Simulation summary

formula, symmetry, system, functional, remark, static dielectric constant ε_0, experiment
Sc2AlGaN4, "R3m, rhombohedral", -, r²SCAN+D3(BJ), -, 39.1, -
AcKSe2, "R-3m, rhombohedral", -, PBEsol, -, 11.9, -
GeSe2, Fdd2, -, PBEsol, -, 11.8, -
CaSWO6, P3, -, PBEsol, -, 14.6, -
SrSiAsP, I212121, -, r²SCAN+D3(BJ), -, 15.9, -
Cs2PtF4Cl2, "I4/mmm, tetragonal", -, PBEsol, -, 6.8, -
Ba2BiInS5, "Cmc21, orthorhombic", -, PBEsol, -, 21.8, -
Be2Zn3SSe4, R3m, at 4 GPa, PBEsol, -, 8.7, -
Sn2SeS3, R-3m, -2.4% biaxial strain in the (0001) plane, r²SCAN, doubtful, 13.1, -
LiHfIrGe, F-43m, +1.5% shear strain between [001] and [110], PBEsol, -, 26.9, -
YAgSe2, "C2/m, monoclinic", "+1% biaxial strain in the (010) plane, other dimensions held", r²SCAN, -, 13.8, -
CsK2ScP2O8, "P-3m1, trigonal", +1.2% uniaxial strain along [11-20], PBEsol, -, 10.7, -
zircon (ZrSiO4), -, "+4.5% biaxial strain in the (110) plane, other dimensions held", PBEsol, -, 18.4, "unstrained ZrSiO4 (zircon, I41/amd): static permittivity = 12 (ceramic, approximate value)"
Hf3N4, "C2/m, monoclinic", -2.25% biaxial strain in the (001) plane, PBEsol, doubtful, 38.2, "Hf3N4 (amorphous): static permittivity = 30 (film, grown by atomic layer deposition)"
Mg2Si2P3Bi, C2, -, r²SCAN, doubtful, 12.3, -
TiGe3N4O2, "P1, triclinic", -, PBEsol, -, 8.5, -